## MgYRhCu [F-43m]
DFT (PBEsol) results
remark: without LO-TO splitting
top optical phonon: 251 cm-1